Calculated properties

[DFT-r2SCAN] SmCoSi2 (space group Cmcm): heat of formation = -0.7 eV atom⁻¹
[DFT-r2SCAN] NiInGe (space group C2/m): heat of formation = -0.1 eV atom⁻¹
[DFT-r2SCAN] BaCo2SnN2 (space group Pmmn): maximum local magnetic moment = 1.52 μB, μ_0M_s = 0.00 T, Fermi-level spin polarization magnitude = 0.00 %, energy gain of the FM state over the most stable alternative spin configuration = -108 meV per magnetic atom
[DFT-r2SCAN] Cu2O3 (space group Fdd2): G = 56 GPa, tensile modulus = 144 GPa
[DFT-r2SCAN] Fe3Co4Sb (space group P4/mmm): maximum local magnetic moment = 3.20 μB, μ_0M_s = 1.90 T, Fermi-level spin polarization magnitude = 22 %, energy gain of the FM state over the most stable alternative spin configuration = 159.4 meV per magnetic atom
[DFT-r2SCAN] PdSc2O4 (space group P4/ncc): theoretical energy gap = 0.9 eV
[r²SCAN+rVV10] Sr3As4O12Br2 (space group R-3): ρ = 4.70 g/cm3, cohesive energy = 4.67 eV atom⁻¹
[DFT-r2SCAN] Sr2Lu2O5 (space group P2_1/m): ρ = 7.62 g/cm3, signed distance to the hull of all other phases (positive above) = 38 meV per atom, cohesive energy = 6.39 eV atom⁻¹
[DFT-r2SCAN] Sc4FeBe (space group P2/m): ρ = 3.44 g/cm3, signed distance to the hull of all other phases (positive above) = 125 meV per atom, cohesive energy = 4.05 eV atom⁻¹, N(E_F) = 0.86 per eV per atom
[DFT-r2SCAN] SmCrCoSi2 (space group P4/nmm), (103) surface: surface energy γ = 1.6 J m-2
[DFT-r2SCAN] Ti5NiSb3 (space group P6_3/mcm): G = 72 GPa, tensile modulus = 181 GPa
[DFT-r2SCAN] Fe4Co4C (space group I4/mmm): heat of formation = 0.0 eV atom⁻¹